Computed values

We ran SevenNet-l3i5 (machine-learned potential) on Cd3HgS3Se (space group Pm, #6) (+1.5% axial strain in the [001] direction) and found that its E_strained − E_unstrained is 0.818 meV per atom and its uniaxial stress (tension positive) is 0.649 GPa. When Mn2Sb (space group P4/nmm, #129) (↑↓↑↓ spin stacking of (100) planes) is calculated with DFT (PBEsol), the theoretical density is 8.643 g cm⁻³ and the average nearest-neighbor distance ⟨dNN⟩ is 2.481 Å. As measured, Mn2Sb (tetragonal, P4/nmm) has a density of 7 g/cm³ (298 K).